Calculated properties

According to r²SCAN+rVV10//rev-vdW-DF2, SiHCl3 adsorbed on Ru(0001) (remark: the same calculation in rev-vdW-DF2 missed its lab check; some starts fell apart, so it may be short-lived) has an adsorption energy E_ads (negative = bound) of -0.82 eV and a formation energy E_f with respect to gaseous HCl, SiH4 and H2 of -3.36 eV. According to RPBE-D3//r²SCAN+rVV10, HNMe2 adsorbed on bare hexagonal La2O3(0001) (coverage 0.83 per nm², intact) has an adsorption energy (negative if bound) of -0.79 eV. At the ωB97M-V//r²SCAN+rVV10 level, HfCp(NMe2)3 adsorbed on Si(111), with one CH3 on each top Si atom (coverage 0.87 per nm², intact) (remark: not checked against measurements) shows an adsorption energy (negative if bound) of -0.67 eV. According to RPA+rSE@PBEsol//r²SCAN+rVV10, H2S adsorbed on 4H-SiC(000-1), with one H on each top C atom (coverage 1.02 per nm², intact) (remark: not checked against measurements) has an adsorption energy (negative if bound) of -0.15 eV. According to HSE06-D3//r²SCAN+rVV10, N2O on hydroxylated bixbyite In2O3(111) with 3.4 bridging OH per nm² (coverage 0.56 per nm², intact) (remark: not checked against measurements) has an adsorption energy (negative if bound) of -0.38 eV. At the r²SCAN+rVV10 level, SiHCl3 on clean Co(0001) (coverage 1.19 per nm², intact) (remark: this method missed its lab check; at best metastable, as a reacted form is lower in r2SCAN+rVV10) shows an adsorption energy (negative if bound) of -0.52 eV. At the r²SCAN+rVV10//rev-vdW-DF2 level, Ni(dmap)2 adsorbed on Ni/Si-terminated NiSi(111) (dmap: 1-dimethylamino-2-propoxide) (remark: the same calculation in rev-vdW-DF2 missed its lab check; some starts fell apart, so it may be short-lived) shows an adsorption energy E_ads (negative = bound) of -3.01 eV and a ΔE_form, energy zero set by solid Ni and CH4, H2O, NH3 and H2 gases of 7.81 eV. According to rev-vdW-DF2//r²SCAN+rVV10, Cl2 precursor or reactant on a fluorinated α-Al2O3(0001) surface with 15.3 bridging fluorine atoms per nm² (coverage 0.73 per nm², intact) (remark: not checked against measurements) has an adsorption energy (negative if bound) of -0.16 eV. According to r²SCAN+rVV10, HBr adsorbed on a bare Si0.5Ge0.5(100) slab, p(2×2), dimers buckled (coverage 0.82 per nm², intact) (remark: this method missed its lab check; one random arrangement of the alloy; at best metastable, as a reacted form is lower in r2SCAN+rVV10) has an adsorption energy (negative if bound) of -0.38 eV. At the HSE06-D3//r²SCAN+rVV10 level, O2 adsorbed on bare GaAs(110) (coverage 0.74 per nm², intact) (remark: the same calculation in r2SCAN+rVV10 missed its lab check; a bond of the surface opens) shows an adsorption energy (negative if bound) of -0.58 eV. According to rev-vdW-DF2//r²SCAN+rVV10, α-cristobalite SiO2(101) with 4.9 Si-CH3 per nm² and adsorbed ClF3 (coverage 0.61 per nm², intact) (remark: not checked against measurements; at best metastable, as a reacted form is lower in r2SCAN+rVV10) has an adsorption energy (negative if bound) of -0.42 eV. According to HSE06-D3//r²SCAN+rVV10, ZrCp(NMe2)3 adsorbed on a free monolayer of h-BN (coverage 0.74 per nm², intact) (remark: not checked against measurements) has an adsorption energy (negative if bound) of -0.74 eV.